Calculated properties

Compound & Space group & System & Theory & Remark & Result \\
\hline
RhPtAl$_{2}$ & P4/mmm & - & LAK & - & E$_{f}$ -1.06 eV/atom \\
W$_{3}$Ta$_{2}$TiAl$_{2}$ & Pm & - & LDA & - & D(E) averaged from about 0.2 eV below to about 0.2 eV above E$_{F}$ 1.053 states/eV per atom \\
MoBr$_{4}$ (molybdenum(IV) bromide) & C2/m & - & r2SCAN+rVV10 & - & magnetization M 0.20 μB/atom \\
C4H10N4O2 & P-1 & at 1 GPa & HSE06+D3 & doubtful: the cells may differ in a second way, such as a distortion that only some of them made, so their differences needn't come from the stated change & electron effective mass 1.75 m_e \\
uzonite (tetraarsenic pentasulfide) & - & - & evGW@r2SCAN & - & computed energy gap 3.44 eV \\
CaAgTeF & P4/nmm & +1% [001] uniaxial strain & HSE06 & - & lattice parameter along the a axis 4.162 Å; cell length c 9.752 Å; mass density 5.791 g/cm^3; average nearest-neighbor distance 2.660 Å; smallest first-neighbour distance of calcium 2.417 Å; longest Ca–neighbour distance in the first coordination sphere 2.417 Å \\
2H-NbTe2 & P63/mmc & - & HSE06+D3(BJ) & - & E$_{f}$ -0.53 eV/atom \\
BaSr$_{2}$Mg$_{3}$O$_{6}$ & C2 & strained +3% in shear between [100] and [010] & r2SCAN & - & electron effective mass 0.42 m_e \\